According to r2SCAN, CaO2 in C2/c (+3% uniaxial strain along [010]) has a calculated minimum direct energy gap of 3.756 eV.

According to PBEsol, Y2Ni2Ga in Immm (biaxial ε∥ = -0.75%, (001) plane) has a N(E) within ~0.2 eV of EF of 0.735 states/eV per atom, an energy relative to the unstrained structure of 0.988 meV/atom and a mean in-plane stress (negative in compression) of -1.174 GPa.

According to Stillinger-Weber (force field), ordered ZnS0.6Te0.4 in C2 (under uniaxial strain of -3% in the [010] direction) (remark: without LO-TO splitting) has a highest phonon wavenumber at q = 0 (without LO–TO splitting) of 443 cm⁻¹.

At the HSE03 level, ordered Ga0.5Al0.5N in R-3m (under uniaxial strain of +2.4% in the [11-20] direction) shows a calculated electronic band gap of 3.07 eV.

According to PBEsol, SrZn2P2 in P-3m1 has a mean atomic volume of 19.8 Å³/atom.

At the N12 level, ZnCo2Ga in Fm-3m shows a mean atomic volume of 11.4 Å³/atom.

At the HSE06 level, ordered ZnS0.8Te0.2 in P3m1 (under uniaxial strain of -1% in the [1-100] direction) (remark: without LO-TO splitting) shows a highest phonon wavenumber at q = 0 (without LO–TO splitting) of 340 cm⁻¹.

At the r2SCAN level, SrMoF6 in P312 (biaxial ε∥ = +0.8%, (11-20) plane) shows a net magnetic moment μ of 0.25 μB per atom.

According to GW (G₀W₀@PBEsol), AgInGeTe3S in P1 has a calculated electronic band gap of 1.44 eV.

According to r2SCAN, NiAuCu2 in R3m (remark: doubtful) has a net magnetic moment μ of 0.14 μB per atom.

At the M06-SX level, MgAsSe2Br in C2/m shows a calculated minimum direct energy gap of 2.233 eV.

At the PBEsol level, ZrNi2Cd3 in P6/mmm (remark: without LO-TO splitting) shows a highest phonon wavenumber at q = 0 (without LO–TO splitting) of 294 cm⁻¹.

At the DSH level, ordered Sc0.25Ga0.25Al0.5N in Pm (P = 16 GPa) shows a calculated minimum direct energy gap of 5.256 eV.

According to HISS, CaCrOSe in Pmn21 has a net magnetic moment μ of 0.00 μB per atom.

At the PBEsol level, Ta2Cr3Mn in R-3m shows a formation energy from the elements of -0.15 eV atom⁻¹.

According to PBEsol, InGa2PAs2 in I-4m2 has an electron band mass of 0.03 m_e.